Calculated properties

amorphous form of Ga₂O₃, Ga atom (bonded to 5 O; 3.63 Å from the defect) at interstitial H (charge +1; as a hydroxyl; nearest metals Ga at 2.3 Å, Ga at 2.4 Å, Ga at 2.7 Å, Ga at 2.7 Å and Ga at 3.0 Å) by r2SCAN meta-GGA (remark: not checked against measurements; a learned potential made the glass; without the cell's charged background, about 0.2 eV higher per unit of positive charge; with the core hole its sign may differ) → Ga 1s binding energy shift in the initial-state approximation, relative to the Ga mean in the pristine film 0.02 eV, defect-induced initial-state shift in the Ga 1s binding energy of the same atom 0.14 eV
α-cristobalite SiO2(101) with 4.9 single silanols per nm², band of the C-O stretch of CO bonded to Ru (the higher in wavenumber of 2 such; one mode per cell) at the reacting site after the step O-H* + RuCpEt(CO)2 → O-Ru(C5H5)(CO)2* + C2H6, 1.6 nm² cell by rev-vdW-DF2 (remark: not checked against measurements; the product may have lower forms) → IIR per cell (E ⊥ surface) 0.4 km/mol
aqueous cleavage of the Sn-O bond of Sn(OH)3-OSn(OH)2CH3 (a cluster model of a tin-oxo resist) by H2O2 (keeping its O-O bond), 3 added explicit waters, c(etchant) = 1 mol/L, via initial addition of the new group to the metal by LC-ωPBE-D3(BJ)/SMD//B3LYP-D4 (remark: this method missed its lab check; includes the metal's uptake of water; the metal may hold too few waters; forms with a further bridge, which can be much lower, were left out) → Gibbs free energy of the reactant complex relative to the separated reactants at 25 °C -46.8 kJ/mol, first transition-state free energy referenced to the reactants at infinite separation (tin–oxygen bond formation, 25 °C) -16.3 kJ/mol, relative Gibbs energy of intermediate 1 (bond intact, new group other than H2O on the metal center, 25 °C, separated reactants = 0) -39.6 kJ/mol, Gibbs energy of the 2nd intermediate with respect to the infinitely separated reactants at 25 °C (bond retained, new group other than water coordinated to the metal) -39.7 kJ/mol, ΔG‡ for Sn-O bond cleavage via TS3 measured from the separated reactants at 25 °C 0.3 kJ/mol, relative Gibbs energy of the post-reaction complex (25 °C, separated reactants as zero) -25.8 kJ/mol
Ge(110):H (1 H per top Ge), etch step (*Ge)(*GeH)2GeH + NF2(g) → (*Ge)(*GeH)2Ge• + NHF2(g) (NF2• taking H), supercell cross-section 1.36 nm² by transition-state theory on HSE06-D3(BJ)//r²SCAN+rVV10 with a ωB97M-V cluster correction (remark: r2SCAN+rVV10 missed its lab check on barriers; semilocal DFT tends to lower or remove radicals' barriers) → log10 of the reaction rate per free site in s⁻¹ from the gas phase at 1 Torr and 25 °C -4.2, log10 of the reaction rate per free site in s⁻¹ from the gas phase at 1 Torr and 250 °C -1.3, log10 of the reaction rate per free site in s⁻¹ from the gas phase at 1 Torr and 600 °C 0.5, base-10 logarithm of the first-order rate constant in s⁻¹ for reaction of the adsorbed reactant at 25 °C 4.4
Hf in place of one Si atom 4.5 Å below the Si-terminated hexagonal MoSi2(10-11) surface by rev-vdW-DF2 (remark: this method missed its lab check on pure metals) → substitutional energy of Hf at the Si site (μ_Hf and μ_Si from the pure solids) 1.33 eV
alpha-Al₂O₃ (R3̄c), Tc_Al, charge +1, spin 3/2, about C3 symmetry, nucleus: Al with 6 O at 1.85 to 1.98 Å, 3.52 Å from the atom with the most spin, mean of 3 alike by r²SCAN on HSE06 geometries (remark: the isotropic part lacks core polarization) → ²⁷Al isotropic hyperfine coupling constant 2.73 MHz, ²⁷Al dipolar hyperfine coupling b (A∥ = a_iso + 2b) 0.62 MHz
tetragonal SrTiO₃, Ni_Ti, spin magnetic moments of 1 and 2 μB in charge states -1 and -2, respectively by r2SCAN meta-GGA (remark: one charge is never the lowest (negative U); depends on the cell's size; may include a distortion of the host itself) → mass-weighted lattice relaxation ΔQ between the -1 and -2 charge states 2.31 amu^½ Å, max. atomic displacement, -1/-2 0.16 Å
gas-phase dissociation SiCl3(OtBu) → SiCl2(OtBu) + Cl by CCSD(T)//ωB97X-D3(BJ) (remark: not checked against measurements) → BDE(0 K) 4.82 eV